double perovskite Sr2YbIrO6 / r²SCAN / n(Yb 5d) per atom summed over filled states: 1.3 / EF-referenced center of mass of the occupied Yb 5d partial DOS: -3.95 eV / n(Yb 4f) per atom summed over filled states: 13.1 / EF-referenced center of mass of the occupied Yb 4f partial DOS: -1.62 eV / n(Ir 5d) per atom summed over filled states: 6.3 / EF-referenced center of mass of the occupied Ir 5d partial DOS: -4.74 eV
C4H8Li2N8O10 (P-1) / r²SCAN+rVV10 / n(H 1s) per atom summed over filled states: 0.4 / barycentre of the filled part of the H 1s band referenced to the valence band edge Ev: -6.67 eV